| crystal | symmetry | case | expt. | functional | remark | result |
|---|---|---|---|---|---|---|
| 4H-zinc sulfide | - | -0.75% biaxial strain in the (0001) plane | - | DFT-PBEsol | - | lattice strain perpendicular to the (0001) planes 0.491 % |
| barium ruthenium niobium oxide (Ba<sub>2</sub>RuNbO<sub>6</sub>) | P4/mmm | +2.4% biaxial strain in the (110) plane | - | MACE-MPA-0 (machine-learned potential) | - | cell volume per atom 14.4 Å^3/atom |
| strontium calcium fluoride (Sr<sub>2</sub>CaF<sub>6</sub>) | Immm | +1.2% biaxial strain in the (001) plane | - | PBE+D3 | - | cell volume per atom 15.6 Å^3/atom |
| tungsten molybdenum nitride (W<sub>2</sub>Mo<sub>3</sub>N<sub>5</sub>) | P-6m2 | +0.8% uniaxial strain along [0001] | - | DFT-PBE | - | theoretical bandgap energy 0.00 eV |
| InGaAsSb | Pmm2 | - | - | DFT-PBEsol | - | cell volume per atom 28.4 Å^3/atom |
| SiC | P63/mmc | - | - | rSCAN | doubtful: it includes the strain energy of another functional's geometry | energy per atom referenced to the Cm structure 40.42 meV atom⁻¹ |
| calcium strontium oxide (CaSrO<sub>4</sub>) | C2/m | - | - | MACE-MPA-0+D3(BJ) (machine-learned potential) | - | isotropic shear modulus μ (Hill approximation) 31.39 GPa; Hill-averaged Young's modulus 84.45 GPa; highest Γ-point phonon frequency of the simulation cell 828.3 1/cm; ν<sub>H</sub> 0.345; aggregate compressional wave velocity V<sub>P</sub> 5.897 km/s; shear sound speed (polycrystalline) 2.868 km/s |
| alpha-gallium nitride | - | +1% biaxial strain in the (0001) plane, other dimensions held | unstrained GaN (P63mc): band gap = 3.39 eV (300 K) | HSE06@PBE | - | theoretical lowest direct bandgap 3.058 eV |
| scandium aluminum gallium oxide (ScAlGa<sub>2</sub>O<sub>6</sub>) | R3 | - | - | DFT-PBEsol | - | m<sub>e</sub>* 0.37 m_e |
| 1T-titanium diselenide | P-3m1 | -1.5% biaxial strain in the (0001) plane | - | PBE+D3(BJ) | - | lattice strain perpendicular to the (0001) planes 0.856 % |
| W<sub>2</sub>SSe<sub>3</sub> | - | two-dimensional (2D) nanosheet, -0.5% biaxial strain in its plane | - | SCAN | - | WF 5.24 eV |
| FeB-type TiSi | Pnma | - | - | DFT-r2SCAN | - | cell volume per atom 14.8 Å^3/atom |
| AlBP<sub>2</sub> | P-6m2 | at 3 GPa | - | PBE+D3(BJ) | - | cell volume per atom 14.0 Å^3/atom |
| ZnFeNiO4 | Imma | +1% biaxial strain in the (100) plane | - | DFT-PBE | - | theoretical bandgap energy 0.00 eV |
| Ba<sub>3</sub>GeO<sub>4</sub> | Pm-3m | - | - | DFT-r2SCAN | doubtful: it includes the strain energy of another functional's geometry | enthalpy of formation -2.09 eV/atom |
| YAl<sub>4</sub>BN<sub>6</sub> | P3m1 | at 6 GPa | - | DFT-r2SCAN | - | theoretical lowest direct bandgap 3.139 eV |
| tin molybdenum sulfide (SnMoS<sub>4</sub>) | Imma | at 0.5 GPa | - | WC | - | cell volume per atom 22.0 Å^3/atom |
| scandium niobate | P-4m2 | - | - | DFT-PBE | - | cell volume per atom 10.8 Å^3/atom |
| In<sub>2</sub>AlSbAs<sub>2</sub> | I-4m2 | -2% biaxial strain in the (001) plane | - | PBE+D3(BJ) | - | theoretical bandgap energy 0.00 eV |
| C54-titanium disilicide | - | +2.25% biaxial strain in the (001) plane | - | DFT (LDA) | - | D(E) averaged from about 0.2 eV below to about 0.2 eV above E<sub>F</sub> 0.375 states/eV per atom |
| MoN | P63/mmc | -0.8% biaxial strain in the (0001) plane | - | DFT (LDA) | - | D(E) averaged from about 0.2 eV below to about 0.2 eV above E<sub>F</sub> 0.396 states/eV per atom |
| lithium orthovanadate | Pmn2<sub>1</sub> | -0.8% uniaxial strain along [010] | - | SevenNet-0 (machine-learned potential) | - | E<sub>strained</sub> − E<sub>unstrained</sub> 0.160 meV atom⁻¹; axial stress under uniaxial loading (tensile positive) -0.565 GPa |
| HfTa2NbN4 | P3m1 | P3m1 order with 20% unlike pairs | - | DFT-PBE | - | D(E) averaged from about 0.4 eV below to about 0.4 eV above E<sub>F</sub> 0.237 states/eV per atom |
| barium zirconium hafnium oxide (Ba<sub>2</sub>ZrHfO<sub>6</sub>) | P4/mmm | - | - | DFT-PBEsol | - | enthalpy of formation -3.47 eV/atom |
| cubic lead zirconate | Pm-3m | on the lattice of BaZrO3 | unstrained PbZrO3 (Pbam): electronic permittivity = 4.8, refractive index = 2.16 (at 589 nm, least principal value) | DFT-PBE | - | lowest Γ-point phonon frequency excluding acoustic modes (imaginary reported as negative) -123.0 1/cm; relative permittivity ε<sub>r</sub> (electronic contribution, averaged over directions) 6.829; long-wavelength index of refraction (isotropic average) 2.613; extraordinary minus ordinary refractive index 0.000 |
| BeHg2Cd2Te5 | R3m | - | - | PET-OMAD-S (machine-learned potential) | - | cell volume per atom 31.9 Å^3/atom |
| 2H beta-gallium selenide | - | +2% biaxial strain in the (0001) plane, other dimensions held | - | DFT (LDA) | - | E<sub>strained</sub> − E<sub>unstrained</sub> 7.040 meV atom⁻¹; direction-averaged in-plane stress σ<sub>ip</sub> (positive for tension) 2.375 GPa |
| VMoN2 | P-6m2 | on the lattice of TiMoN2 | - | DFT-PBEsol | - | D(E) averaged from about 0.2 eV below to about 0.2 eV above E<sub>F</sub> 0.501 states/eV per atom; average v<sub>F</sub> 4.024 10⁵ m/s |
| PbSb2O6-type CaSb2O6 | P-31m | - | - | GLLB-SC | - | hole effective mass m<sub>h</sub>* harmonically averaged over directions 4.558 m_e |
| manganese gold oxide (Mn<sub>3</sub>Au<sub>3</sub>O<sub>8</sub>) | R32 | - | - | PET-OMat-S (machine-learned potential) | - | lowest Γ-point phonon frequency excluding acoustic modes (imaginary reported as negative) -101.1 1/cm |
| PtNi3GeSi3 | Pm | -1.2% biaxial strain in the (010) plane | - | DFT-PBEsol | - | maximum first-shell Ge–neighbour separation r<sub>max</sub> 2.563 Å; lattice strain perpendicular to the (010) planes 1.428 % |
| copper zinc arsenide (CuZnAs) | F-43m | - | - | SevenNet-l3i5 (machine-learned potential) | - | enthalpy of formation 0.00 eV/atom |